First-principles data

| compound | symmetry | case | theory | remark | result |
|---|---|---|---|---|---|
| MgZnO2 | Pmma | B substituting for Zn (site 1 of 2), 1 in 8 | PET-MAD-S 1.6 (machine-learned potential) | - | substitutional energy 2.19 eV |
| rhombohedral PdPbF6 | R-3m | - | r2SCAN+rVV10 | - | V/N 13.1 Å^3/atom |
| tetragonal BaYMn4P4 | P4/mmm | neutral Ba_{Y} defect, 40 atoms per supercell | DFT-r2SCAN | - | average outward breathing displacement of the defect's nearest neighbours 0.111 angstrom; largest displacement magnitude among host-lattice atoms 0.177 angstrom |
| monoclinic NbV3N5 | Cm | - | PET-MAD-S 1.6 (machine-learned potential) | - | formation energy per atom -1.17 eV/atom |
| trigonal LaYCu2Si2 | P-3m1 | - | PET-OMat-S (machine-learned potential) | - | V/N 19.9 Å^3/atom |
| monoclinic rubidium copper trichloride | C2/c | neutral Cl_{i} defect, 40 atoms per supercell | DFT-r2SCAN | doubtful | net spin magnetization integrated over the cell 7 Bohr magnetons; largest on-site spin moment 0.579 Bohr magnetons |
| trigonal TiP2O6F2 | P-3 | 2D sheet, 1-layer-thick film | rVV10 | - | formation energy per atom -2.63 eV/atom |
| YCuP | P-6m2 | - | PET-OMat-S (machine-learned potential) | - | formation energy per atom -1.04 eV/atom |
| monoclinic K2PdHg2Cl8 | C2/m | - | DFT-PBEsol | - | formation energy per atom -1.09 eV/atom |
| rhombohedral Zr3TaS8 | R-3m | Bi_{Ta} defect, substitution level 1/4 | DFT (LDA) | doubtful: it includes the strain energy of another functional's geometry | substitutional energy 2.60 eV |
| rhombohedral V3Ru3Ga2(11-20) | R3m | 8.4 Å thin film | DFT-HSE06 | - | electronic density of states near the Fermi level (within about 0.2 eV) 0.360 states/eV per atom |
| rhombohedral Ti4V9 | R-3m | neutral Va_{Ti} defect (16-fold site), 52-atom host supercell, Ti-rich regime | DFT-HSE06 | doubtful: it includes the strain energy of another functional's geometry | formation enthalpy 3.37 eV |
| Pb4SSe3 | C2/m | - | DFT-r2SCAN | - | formation energy per atom -0.68 eV/atom |
| stannite-type CuZn2InS4(100) | - | 5.4 Å thin film | DFT-r2SCAN | - | surface energy 1.36 J m⁻² |
| HfRu3C | Pm-3m | P substituting for C, 1 in 8 | DFT-HSE06 | doubtful: it includes the strain energy of another functional's geometry | substitutional energy 1.00 eV |
| tetragonal Sc2HfIn | P4/mmm | - | r2SCAN+SOC | - | V/N 22.7 Å^3/atom |
| trigonal SrMn2Sb2 | P-3m1 | Si_{Sb} defect, substitution level 1/12 | DFT-HSE06 | - | calculated maximum bandgap in the neighbourhood of the Fermi energy 0.530 eV; calculated HOMO-LUMO energy gap ΔEHL 0.000 eV |
| monoclinic WSi7GeC7 | Cm | well-separated dopants | DFT-PBEsol | doubtful: the cells may differ in a second way, such as a distortion that only some of them made, so their differences needn't come from the stated change | pair interaction energy (negative = attractive) -1.172 eV |
| cubic NaCaCoH6(110) | F-43m | 4.9 Å thin film | DFT-PBEsol | - | conduction band minimum below the vacuum level 2.21 eV |
| tetragonal Sr2MgIn7 | P-4m2 | - | DFT-HSE06 | - | electronic density of states near the Fermi level (within about 0.4 eV) 0.254 states/eV per atom |
| tetragonal MgPd4Zn2Ga | P4/mmm | - | WC | - | electronic density of states near the Fermi level (within about 0.4 eV) 0.308 states/eV per atom |
| MgZrN2 | - | (001)-oriented slab, thickness ≈ 11 Å, indexed as {11-20} in the underlying hexagonal cell, Ca substituted for the outermost Mg | DFT-PBEsol | - | VBM depth below vacuum 3.07 eV |
| orthorhombic Ru3AuAl4 | Pmmm | Pd_{Ru} defect (14-fold site), substitution level 1/12 | DFT (LDA) | doubtful: it includes the strain energy of another functional's geometry | substitutional energy -0.30 eV |
| trigonal Hf2PtS6 | P-3m1 | - | r2SCAN+rVV10 | - | calculated maximum bandgap in the neighbourhood of the Fermi energy 1.018 eV; calculated HOMO-LUMO energy gap ΔEHL 1.018 eV |
| triclinic MgPb7Se8 | P-1 | neutral Pb_{Se} defect (site 3 of 4), 32-atom cell, μi = μi(pure element) | MACE-MPA-0 (machine-learned potential) | - | formation enthalpy 2.42 eV |
| orthorhombic Fe6Co5NiPt2 | Amm2 | - | DFT-PBEsol | - | V/N 11.6 Å^3/atom |
| Ni6SiSb | P4/mmm | Ge substituting for Sb, 1 in 4 | DFT-r2SCAN | - | electronic density of states near the Fermi level (within about 0.4 eV) 0.592 states/eV per atom |
| monoclinic WSnS4 | C2/m | - | rev-vdW-DF2 | - | formation energy per atom -0.43 eV/atom |
| Sc2AsSe | R-3m | - | MACE-MPA-0 (machine-learned potential) | without LO-TO splitting | top zone-centre optical mode 211 cm-1 |
| tetragonal CsMgTlF4 | I4mm | neutral Vac_{F} defect (2-fold site), 35-atom cell, μi = μi(pure element) | DFT-r2SCAN | - | formation enthalpy 5.77 eV |
| orthorhombic Cd2OS | Cmc21 | neutral Vac_{Cd} defect (4-fold site), 32-atom cell, μi = μi(pure element) | revTPSS | doubtful: it includes the strain energy of another functional's geometry | formation enthalpy 3.72 eV |
| cubic yttrium hexaboride(110) | Pm-3m | 14.4 Å thin film | DFT-HSE06 | - | calculated electronic band gap 0.00 eV |